DFT results

alpha-MoCl5 in C2/m / r2SCAN+U+rVV10 / magnetic moment: 0.17 μB/atom
monoclinic Bi5Ir2O12 in C2/m / r2SCAN meta-GGA / magnetic moment: 0.00 μB/atom
cubic Cd15InSe16 in Im-3m / B3LYP / magnetic moment: 0.00 μB/atom
Mg8Sc15InO32 in R-3m / r2SCAN0 / magnetic moment: 0.00 μB/atom
cubic Ni2TiSi in Fm-3m / r2SCAN meta-GGA / magnetic moment: 0.00 μB/atom
OsPdSb6 in C2/m / r2SCAN+rVV10 / magnetic moment: 0.00 μB/atom
MgGa5 in P-62m / r2SCAN meta-GGA / magnetic moment: 0.00 μB/atom
Cs12PbHg11Sb12Se36 in Cm / HSEsol / magnetic moment: 0.00 μB/atom
tetragonal CdAl4Sb4S in I-4 / r2SCAN+rVV10 / magnetic moment: 0.00 μB/atom
hexagonal PbS2 in P6_3mc / vdW-DF-cx / magnetic moment: 0.00 μB/atom
Ir6ZnAl5 in Cmmm / r2SCAN meta-GGA / magnetic moment: 0.00 μB/atom
orthorhombic V3Si2O8 in Cmce / HSE06 hybrid DFT / magnetic moment: 0.00 μB/atom